First-principles data

Formula; System; Theory; Remark; Result
4H-carborundum; silicon-site boron adjacent to silicon-site vanadium, global-minimum configuration found for each charge state; r2SCAN meta-GGA; not checked against measurements; "relaxation volume of the defect with charge -1, electron chemical potential at the VBM -2.6 Å³; relaxation volume for q = -1, EF at the CBM -3.0 Å³; gradient of formation energy against tensile biaxial strain, (001) plane, charge -1, p-type limit (EF at VBM) 73 meV/%; lowest slope of formation energy vs. tensile strain among defect orientations, uniaxial stress along [100], charge -1, Fermi level at the valence band maximum 21 meV/%; upper limit over orientations of the formation energy vs. tensile strain slope, uniaxial stress along [100], charge -1, Fermi energy at the valence band edge 43 meV/%"
baddeleyite (zirconium(IV) oxide); (La_Zr + Ta_Zr) complex, global-minimum configuration found for each charge state; r2SCAN meta-GGA; not checked against measurements; "defect relaxation volume for q = 0 8.8 Å³; rate of change of formation energy with (001) in-plane biaxial tensile strain at charge 0 -156 meV/%; dE_f/dε (uniaxial stress ∥ [100], tensile ε > 0, q = 0) -49 meV/%"